Computed values

Ta12FeOsRu2 (space group Cm)
functional: MACE-MPA-0 (machine-learned potential)
bulk modulus: 252 GPa

NbMo6 (space group R-3m)
functional: MACE-MPA-0 (machine-learned potential)
bulk modulus: 308 GPa

ordered Na0.8Li0.2I (space group Immm, #71)
functional: PET-MAD-S 1.6 (machine-learned potential)
bulk modulus: 19 GPa

RuRhCoAl (space group P3m1, #156)
functional: PET-OMat-S (machine-learned potential)
bulk modulus: 192 GPa

SrZnBiSb (space group I4/mmm)
functional: PET-OMat-S (machine-learned potential)
bulk modulus: 38 GPa

Mn5Ni (space group P-62m)
functional: MACE-MPA-0 (machine-learned potential)
bulk modulus: 127 GPa

ordered LaCr2Si1.5Ge0.5C (space group I4mm, #107)
functional: MACE-MPA-0 (machine-learned potential)
bulk modulus: 136 GPa

ordered LaFeSi1.25Ge0.75 (space group Cm, #8)
functional: SevenNet-0 (machine-learned potential)
bulk modulus: 93 GPa